Computed values

We ran GFN1-xTB (tight binding) on SiGe (Imm2) and found that its VRH shear modulus G is 38.46 GPa and its Young's modulus (Voigt–Reuss–Hill average) is 98.84 GPa.

When orthorhombic Ga4PAs3 (Amm2, No. 38) (same cell size and shape as In4PAs3) is calculated with PET-MAD-S 1.6 (machine-learned potential), the VRH shear modulus G is 31.51 GPa, the Young's modulus (Voigt–Reuss–Hill average) is 66.31 GPa, the ν_VRH is 0.052, the aggregate compressional wave velocity V_P is 4.082 km/s, the polycrystalline transverse sound velocity is 2.805 km/s and the θ_D from elastic constants is 300.4 K.

When tetragonal Ga3P2As (I-4m2, No. 119) is calculated with GGA-PBEsol, the VRH shear modulus G is 49.63 GPa, the Young's modulus (Voigt–Reuss–Hill average) is 123.3 GPa, the elastic constant C11 is 155.3 GPa, the elastic constant C12 is 27.71 GPa and the elastic constant C13 is 56.49 GPa.

We ran SevenNet-l3i5 (machine-learned potential) on hexagonal HfCrN2 (P-6, No. 174) and found that its VRH shear modulus G is 45.77 GPa, its Young's modulus (Voigt–Reuss–Hill average) is 127.9 GPa, its elastic constant C11 is 249.3 GPa, its elastic constant C12 is 201.9 GPa, its elastic constant C13 is 139.2 GPa and its elastic constant C33 is 423.9 GPa.

We ran PET-OMat-S (machine-learned potential) on Ga2PSb (P-4m2) (on the lattice of In2PSb) and found that its VRH shear modulus G is 25.12 GPa, its Young's modulus (Voigt–Reuss–Hill average) is 50.61 GPa, its elastic constant C11 is 51.92 GPa, its elastic constant C12 is -2.95 GPa, its elastic constant C13 is 3.01 GPa and its elastic constant C33 is 44.14 GPa.

When L12 NbZn3 is calculated with SevenNet-0 (machine-learned potential), the VRH shear modulus G is 33.43 GPa, the Young's modulus (Voigt–Reuss–Hill average) is 92.53 GPa, the elastic constant C11 is 177.1 GPa, the elastic constant C12 is 111.0 GPa, the elastic constant C44 is 33.69 GPa and the ν_VRH is 0.384.

Experiment gives CdTe (F-43m) a shear modulus of 14.2 GPa. Experiment gives CdTe (phase not stated) a Young's modulus of 35.9 GPa (polycrystal, 77 K, hot-pressed Irtran). We ran GGA-PBE on wurtzite cadmium(II) telluride (P63mc, No. 186) and found that its VRH shear modulus G is 12.82 GPa, its Young's modulus (Voigt–Reuss–Hill average) is 34.33 GPa, its elastic constant C11 is 53.57 GPa, its elastic constant C12 is 28.93 GPa and its elastic constant C13 is 22.99 GPa.

We ran PET-OMat-S (machine-learned potential) on ScNiZn (Cmcm) and found that its VRH shear modulus G is 45.90 GPa, its Young's modulus (Voigt–Reuss–Hill average) is 120.0 GPa, its ν_VRH is 0.307, its aggregate compressional wave velocity V_P is 5.241 km/s, its polycrystalline transverse sound velocity is 2.765 km/s and its θ_D from elastic constants is 368.5 K.

When rhombohedral diantimony trisulfide (Sb2S3) (R-3m, No. 166) is calculated with PET-MAD-S 1.6+D3(BJ) (machine-learned potential), the VRH shear modulus G is 20.08 GPa, the Young's modulus (Voigt–Reuss–Hill average) is 51.74 GPa, the elastic constant C11 is 84.15 GPa, the elastic constant C12 is 34.53 GPa, the elastic constant C13 is 25.87 GPa and the elastic constant C33 is 46.18 GPa.

When monoclinic In3Ga3P2As4 (Cm, No. 8) is calculated with PET-OMat-S (machine-learned potential), the VRH shear modulus G is 31.26 GPa, the Young's modulus (Voigt–Reuss–Hill average) is 78.92 GPa, the ν_VRH is 0.262, the calculated Vickers hardness (empirical relation) is 4.721 GPa, the aggregate compressional wave velocity V_P is 4.434 km/s and the polycrystalline transverse sound velocity is 2.517 km/s.

We ran GGA-PBE on Mg3ZnO4 (Cmmm) and found that its VRH shear modulus G is 98.60 GPa and its Young's modulus (Voigt–Reuss–Hill average) is 244.1 GPa.

When tetragonal InGaP2 (P-4m2, No. 115) (same cell size and shape as InGaAs2) is calculated with GGA-PBEsol (remark: doubtful), the VRH shear modulus G is 36.38 GPa, the Young's modulus (Voigt–Reuss–Hill average) is 83.43 GPa, the elastic constant C11 is 92.79 GPa, the elastic constant C12 is 4.38 GPa, the elastic constant C13 is 21.08 GPa and the elastic constant C33 is 75.46 GPa.

When orthorhombic Cd2HgS2Se (Imm2, No. 44) is calculated with Stillinger-Weber (force field), the VRH shear modulus G is 32.13 GPa and the Young's modulus (Voigt–Reuss–Hill average) is 81.62 GPa.

When orthorhombic V3Mn3Sn2 (Amm2, No. 38) is calculated with SevenNet-l3i5 (machine-learned potential), the VRH shear modulus G is 42.56 GPa, the Young's modulus (Voigt–Reuss–Hill average) is 116.2 GPa, the ν_VRH is 0.365, the aggregate compressional wave velocity V_P is 5.035 km/s, the polycrystalline transverse sound velocity is 2.319 km/s and the θ_D from elastic constants is 318.6 K.

We ran PET-OMat-S (machine-learned potential) on monoclinic LiPd2FeO4 (C2/m, No. 12) and found that its VRH shear modulus G is 60.58 GPa and its Young's modulus (Voigt–Reuss–Hill average) is 152.5 GPa.

In experiments on AlP (F-43m), the Vickers hardness is 9.4 GPa (zincblende). When zinc-blende AlP (F-43m) is calculated with r²SCAN, the VRH shear modulus G is 51.58 GPa, the Young's modulus (Voigt–Reuss–Hill average) is 130.0 GPa, the energy difference ΔE with respect to the wurtzite phase is -5.19 meV/atom, the ν_VRH is 0.261 and the calculated Vickers hardness (empirical relation) is 7.789 GPa.

We ran PET-OMAD-S (machine-learned potential) on orthorhombic Ga3NPAs (Imm2, No. 44) and found that its VRH shear modulus G is 47.80 GPa, its Young's modulus (Voigt–Reuss–Hill average) is 122.6 GPa, its ν_VRH is 0.283, its calculated Vickers hardness (empirical relation) is 7.217 GPa, its aggregate compressional wave velocity V_P is 5.516 km/s and its polycrystalline transverse sound velocity is 3.035 km/s.

In the lab, CuInTe2 (I-42d) shows a Young's modulus of 64 GPa (chalcopyrite, ultrasound). We ran GGA-PBEsol on chalcopyrite copper indium ditelluride and found that its VRH shear modulus G is 20.70 GPa, its Young's modulus (Voigt–Reuss–Hill average) is 54.64 GPa, its elastic constant C11 is 68.05 GPa, its elastic constant C12 is 42.74 GPa, its elastic constant C13 is 41.40 GPa and its elastic constant C33 is 67.10 GPa.

When hexagonal FeCo2Ni (P-6m2, No. 187) is calculated with PET-OMat-S (machine-learned potential), the VRH shear modulus G is 80.07 GPa, the Young's modulus (Voigt–Reuss–Hill average) is 203.9 GPa, the elastic constant C11 is 301.5 GPa, the elastic constant C12 is 145.4 GPa, the elastic constant C13 is 61.67 GPa and the elastic constant C33 is 239.1 GPa.

We ran SevenNet-l3i5 (machine-learned potential) on monoclinic Ba4Mg2P3Cl3 (C2/m, No. 12) and found that its VRH shear modulus G is 10.76 GPa and its Young's modulus (Voigt–Reuss–Hill average) is 28.55 GPa.

We ran MACE-MPA-0 (machine-learned potential) on orthorhombic hafnium disilicide (HfSi2) (Fddd, No. 70) and found that its VRH shear modulus G is 86.67 GPa, its Young's modulus (Voigt–Reuss–Hill average) is 216.6 GPa, its ν_VRH is 0.249, its aggregate compressional wave velocity V_P is 5.677 km/s, its polycrystalline transverse sound velocity is 3.281 km/s and its θ_D from elastic constants is 429.1 K.

We ran GGA-PBEsol on tetragonal Ba8As4OH2 (I4/mmm, No. 139) (same cell size and shape as Ba8Sb4OH2) and found that its VRH shear modulus G is 10.37 GPa, its Young's modulus (Voigt–Reuss–Hill average) is 27.31 GPa, its elastic constant C11 is 37.45 GPa, its elastic constant C12 is 31.00 GPa and its elastic constant C13 is 10.42 GPa.

When CrFeAs2 (P-3m1) is calculated with MACE-MPA-0 (machine-learned potential) (remark: doubtful: it relaxed to a cell whose proportions differ from the given one's by over 8%), the VRH shear modulus G is 46.38 GPa, the Young's modulus (Voigt–Reuss–Hill average) is 118.5 GPa, the elastic constant C11 is 113.8 GPa, the elastic constant C12 is 58.14 GPa, the elastic constant C13 is 87.94 GPa and the elastic constant C33 is 133.8 GPa.

As measured, CdSe (P63mc) has a shear modulus of 15.3 GPa, a Young's modulus of 50 GPa, a Poisson's ratio of 0.37 and a longitudinal speed of sound of 3.63 km/s. As measured, CdSe (hexagonal, class 6mm, P63mc) has a transverse speed of sound of 1540 m/s, or 1.54 km/s (piezoelectrically stiffened shear mode v4D). We ran revPBE+D3(BJ) on hexagonal cadmium(II) selenide (CdSe) (P63/mmc, No. 194) and found that its VRH shear modulus G is 16.11 GPa, its Young's modulus (Voigt–Reuss–Hill average) is 44.86 GPa, its total energy with respect to the NaCl-type structure is 41.21 meV/atom, its ν_VRH is 0.392, its aggregate compressional wave velocity V_P is 3.600 km/s and its polycrystalline transverse sound velocity is 1.516 km/s.